HSEsol run on tetragonal ZnFe2Ti3 [P4/mmm, #123], at a pressure of 2.5 GPa finished: D(E) averaged from about 0.2 eV below to about 0.2 eV above E_F = 0.164 states/eV per atom
MN12-L run on rhombohedral AlAu2Ca [R-3m, #166] finished: D(E) averaged from about 0.2 eV below to about 0.2 eV above E_F = 0.440 states/eV per atom, avg. Fermi velocity v_F = 7.843 10⁵ m/s